First-principles data

- Hg4S3Se [I4/mmm], in the unit cell of Cd4S3Se: PET-MAD-S 1.6 (machine-learned potential) lowest zone-center optical phonon frequency (negative if imaginary) 43.11 1/cm
- Mg2Cd2SSe3 [P3m1]: PET-OMat-S+D3(BJ) (machine-learned potential) lowest zone-center optical phonon frequency (negative if imaginary) 29.14 1/cm
- CdHg2ZnTe4 [P-4m2], biaxially strained by -2% in the (110) plane: Stillinger-Weber (force field) lowest zone-center optical phonon frequency (negative if imaginary) 37.32 1/cm
- CuAg [P6/mmm], in the unit cell of CuIn: hybrid DFT (HSE06) lowest zone-center optical phonon frequency (negative if imaginary) -44.84 1/cm
- LiScIrSb [F-43m]: DFT-PBEsol lowest zone-center optical phonon frequency (negative if imaginary) 144.0 1/cm
- HgZn3Se2Te2 [P3m1], +3% [11-20] uniaxial strain: SevenNet-0+D3(BJ) (machine-learned potential) lowest zone-center optical phonon frequency (negative if imaginary) 22.52 1/cm
- In4GaAsSb4 [R3m]: DFT-PBEsol (remark: metallic, and in good metals electrons carry most of the heat; the lattice part leaves out scattering by electrons, so may be too high) lowest zone-center optical phonon frequency (negative if imaginary) 25.67 1/cm, Tr(κL)/3 at 300 K 8.497 W/m·K, basal-plane (⊥ c) lattice thermal conductivity at T = 300 K 8.989 W/m·K, directionally averaged lattice thermal conductivity at 300 K without isotope scattering 8.540 W/m·K
- In3Ga2P2Sb3 [C2], biaxially strained by -1.6% in the (010) plane: DFT (r2SCAN) lowest zone-center optical phonon frequency (negative if imaginary) 60.88 1/cm
- CdHg4SeTe4 [R3m], biaxially strained by +4.5% in the (11-20) plane: SevenNet-l3i5 (machine-learned potential) lowest zone-center optical phonon frequency (negative if imaginary) 17.37 1/cm
- CoTe5 [P2/m], external pressure of 3 GPa: HISS lowest zone-center optical phonon frequency (negative if imaginary) -66.50 1/cm
- MoCu2 [P6/mmm]: MACE-MPA-0 (machine-learned potential) lowest zone-center optical phonon frequency (negative if imaginary) 84.77 1/cm
- CdZnGeSe4 [I-4], +2.4% [100] uniaxial strain: DFT (r2SCAN) lowest zone-center optical phonon frequency (negative if imaginary) 63.54 1/cm
- Mo3Cu [Pm-3n]: MACE-MPA-0 (machine-learned potential) lowest zone-center optical phonon frequency (negative if imaginary) 107.7 1/cm
- SrSnPbTe3 [Imm2]: DFT (r2SCAN) lowest zone-center optical phonon frequency (negative if imaginary) -51.10 1/cm, average high-frequency dielectric constant 15.50, directionally averaged long-wavelength refractive index 3.937
- Pb4GeSe3Te2 [R3m]: hybrid DFT (HSE06) lowest zone-center optical phonon frequency (negative if imaginary) -82.62 1/cm
- TaCoGe [P4/nmm]: SevenNet-l3i5 (machine-learned potential) lowest zone-center optical phonon frequency (negative if imaginary) 74.00 1/cm